Calculated properties

Formula	Symmetry	Method	Remark	Result
Y2ZnSi2	P4/mbm	HSE06	-	theoretical band gap 0.00 eV
Cs5(AsO4)F2	Amm2	r2SCAN+rVV10	-	formation energy -2.21 eV per atom
Ni9Zn2Sb	P4/mmm	r2SCAN	-	shear modulus 80.9 GPa; Young's modulus 213 GPa; Poisson ratio 0.31; density 9.36 g/cm³; hydrostatic bulk modulus 190 GPa; universal anisotropy index 1.1
Mg3Hf2ZrN6	C2/m	r2SCAN	-	mean Bader charge (Mg) 1.72 e; mean Bader charge (Hf) 2.37 e; mean Bader charge (Zr) 2.33 e; mean Bader charge (N) -2.04 e
Pd5Au4Zn	P4/mmm	r2SCAN	-	theoretical band gap with spin-orbit coupling 0.00 eV
YSc3Ir4	P4/mmm	r2SCAN	-	shear modulus 60.2 GPa; Young's modulus 161 GPa; Poisson ratio 0.34; density 11.8 g/cm³; hydrostatic bulk modulus 168 GPa; universal anisotropy index 0.96
C15H13Cl2N5Zn	C2/c	r2SCAN+rVV10 shifted to the HSE06 gap	-	onset of direct absorption at 1 per μm 3.56 eV; theoretical onset above band gap 0.03 eV; onset of direct absorption at 10 per μm 3.56 eV; direct absorption at 589 nm 0.00 per μm; efficiency of an ideal solar cell 0.5 μm thick by direct absorption 1.0 %
fluorite-type MnF2	-	r2SCAN + spin-orbit coupling	-	magnetic anisotropy constant 0.20 MJ/m³; magnetic anisotropy energy 0.043 meV per magnetic atom
NiMn3Sn2(PO4)6	P1	r2SCAN+U	-	volume 12.2 Å³ per atom
double perovskite Ca2CoWO6	-	r2SCAN+U	-	electron density of states mass 9.8 m_e; effective density of conduction states at 300 K 7.7e+20 per cm³; distance to the next conduction band of its spin 0.00 eV; hole mass 5.3 m_e; hole density of states mass 9.8 m_e; effective density of valence states at 300 K 7.6e+20 per cm³
Zr6TiSb2	P-62m	r2SCAN	-	permittivity at 633 nm (ε1) -6.2; permittivity at 633 nm (ε2) 25
SrAu4Sb	F-43m	r2SCAN	-	states at Fermi level with spin-orbit coupling 0.38 per eV per atom
LaCeBr6	P-6	r2SCAN+U	-	electron mass (along c) 29 m_e
AgIn4GaSe8	P-42m	r2SCAN+rVV10	-	band centre from the valence band top (filled shells, Ga 4s) -7.71 eV; electrons per atom (filled shells, Ga 4p) 1.7; electrons per atom (filled shells, Se 4p) 4.5; band centre from the valence band top (filled shells, Se 4p) -2.75 eV
Ti6WIr5	Cmmm	r2SCAN	metallic, and in good metals electrons carry most of the heat	bulk over shear modulus 2.71; longitudinal sound speed 5.18 km/s; transverse sound speed 2.58 km/s; mean sound speed 2.89 km/s; Debye temperature 349 K; minimum lattice thermal conductivity 0.95 W/(m K)
Y2Ni2Au	Cmmm	r2SCAN	-	theoretical band gap 0.00 eV